Calculated properties

Within r2SCAN+rVV10, one HF molecule on free-standing graphene with a four-atom hole (one C and its three neighbours) (remark: r2SCAN+rVV10 missed its lab check on the few such cases measured; assumes that the spin changes freely) is found to have a barrier to pass through the sheet from its physisorption well of 2.04 eV.